Computed values

r²SCAN run on rhombohedral Cr3AlZn2Se8 [R-3m, #166], at 300 K finished: lattice thermal conductivity = 11 W/(m K), isotopically pure lattice thermal conductivity = 12 W/(m K), lattice thermal conductivity in 100 nm grains = 5.3 W/(m K), lattice thermal diffusivity = 6.2 mm²/s, isochoric heat capacity = 1.84 MJ/(m³ K), heat capacity weighted anharmonic linewidth percent of frequency = 0.82
r2SCAN+U run on trigonal VTa2Sr3O9 [P-3m1, #164] finished: nearest neighbours (Ta–O) = 1.92 Å, nearest neighbours (V–O) = 2.05 Å, nearest neighbours (Sr–O) = 2.82 Å
r²SCAN run on orthorhombic AgAsF7 [Imma, #74] finished: highest phonon frequency = 770 cm-1, highest longitudinal phonon frequency at gamma = 770 cm-1
r²SCAN run on B4C [Cm] finished: specific heat at 300 K = 0.949 J/(g K)